Computed values

Q: What does HSEsol give for orthorhombic Zr2V3IrGa2 [Imm2, orthorhombic] (remark: doubtful: it includes the strain energy of another functional's geometry)?
A: The mixing energy relative to Zr5IrGa2 and V5IrGa2 in the I4/mmm structure is 50.97 meV atom⁻¹.